{"compound": "rhombohedral InSn4Sb", "space_group": "R3m, no. 160", "system": "non-spin-polarized", "method": "DFT (r2SCAN)", "heat of formation [eV atom⁻¹]": 0.0}
{"compound": "WPN", "space_group": "P-6m2", "method": "hybrid DFT (HSE06)", "heat of formation [eV atom⁻¹]": -0.3}